Simulation summary

r²SCAN+rVV10 gives Ga on Cd's site in wurtzite CdS in P63mc a nearest-neighbour distance dNN of Ga (neighbour: S), charge +1 of 2.30 angstrom and an off-center distance of the Ga dopant, charge state +1 of 0.01 angstrom.

HSE06 gives Ga on Mo's site in 2H-MoS2 in P63/mmc a nearest-neighbour distance dNN of Ga (neighbour: S), charge 0 of 2.43 angstrom, an off-center distance of the Ga dopant, charge state 0 of 0.04 angstrom, a nearest-neighbour distance dNN of Ga (neighbour: S), charge -2 of 2.40 angstrom and an off-center distance of the Ga dopant, charge state -2 of 0.04 angstrom.